Simulation summary

At the PBEsol on HSE06 geometries level, a Mn-on-Si substitution in β-SiC (3C polytype, charge 0, spin 3/2, about Cs symmetry) shows a net spin magnetization summed over all C sites of 0.01 electrons, a net spin magnetization summed over all Mn sites of 2.58 electrons and a net spin magnetization summed over all Si sites of 0.41 electrons. At the HSE06 on r²SCAN+rVV10 geometries level, Ga-doped antipolar orthorhombic Pbca ZrO₂ with 6.25% Ga on the cation sites and 1.56% charge-compensating O vacancies on the O sites (clamped to the polar phase's (111) plane at +1% biaxial strain, in its own lowest orientation, one quasi-random Zr30Ga2O63 cell) (remark: not checked against measurements) shows a HOMO energy relative to the polar Pca2_1 film, anion-aligned of -0.05 eV and a lowest unoccupied level relative to that of the polar Pca21 film, aligned at the anions of 0.13 eV. At the HSE06 on r²SCAN geometries level, an O atom (bonded to 1 In and 2 Ga; 3.27 Å from the defect) at interstitial H (charge -1; as H on metal; nearest metals Ga at 1.7 Å, In at 1.9 Å, Ga at 3.0 Å, Ga at 3.3 Å and In at 3.3 Å) in amorphous In-Ga oxide (In:Ga = 1:2) (remark: such values missed their lab check; a learned potential made the glass; usually not the lowest form at this charge) shows a NQCC C_Q for ¹⁷O of 5.24 MHz. According to transition-state theory on PBEsol with r²SCAN+rVV10's prefactor, a single Mo adatom at an A step (with a square microfacet) of Ag(111) (remark: the same calculation in r2SCAN+rVV10 missed its lab check on barriers; the adatom is metastable, as it's lower once it enters or rearranges the surface) has a hopping rate per path along the step edge, at its foot, at 25 °C of 1.5e+06 s⁻¹, a hopping rate per path along the step edge, at its foot, at 100 °C of 2.7e+07 s⁻¹, a hopping rate per path along the step edge, at its foot, at 250 °C of 7.1e+08 s⁻¹ and a hopping rate per path along the step edge, at its foot, at 400 °C of 4.4e+09 s⁻¹. According to r²SCAN+rVV10, the Ru monomer on Ta(110) with a quarter of the first-layer atoms replaced by Pb (remark: the added element's arrangement is assumed) has an energy change when the adatom swaps with a surface atom of -1.415 eV. According to B3LYP-D4/C-PCM, the sixth intermediate in the aqueous cleavage of the Si-N bond of SiF2-NH in the ring SiF2NH(SiH2NH) (a cluster model of silicon nitride) by water (helped by H3PO4) (3 further explicit waters, etchant at 1 mol/L, associative path; at this point: adduct) has a Si–N distance to the leaving group of 2.110 Å, a d(Si–O) of the new bond of 1.648 Å and a bond angle between the newly attached and departing groups of 89 °. At the r²SCAN with semicore states level, an O atom (bonded to 3 In at 2.09 to 2.23 Å) in amorphous In-Ga-Zn-O (In:Ga:Zn = 10:1:1) (defect-free, quenched sample 6) (remark: such values missed their lab check; a learned potential made the glass) shows a NQCC C_Q for ¹⁷O of 5.36 MHz. At the HSE level, Zn on In's site next to interstitial H in bixbyite In2O3 [Ia-3] (on the In site with 6 O neighbours at a mean 2.19 Å, net spin 1 μB at charge +1 and 0 μB at charge 0, in a metastable form at charge 0) (remark: the host also self-traps holes; from an extrapolated curve; such barriers missed their lab check, and real ones can be far lower) shows a classical barrier to hole trapping by the defect in charge state 0, from configuration-coordinate curves of 0.02 eV and a ΔE_b for h⁺ capture (Marcus), initial charge state 0 of 0.04 eV.